Ge₅Te₆ in No. 12, In_Ge (site 2 of 3), sublattice concentration 1/15 | OFR2 | N(E) within ~0.4 eV of EF: 0.433 states/eV per atom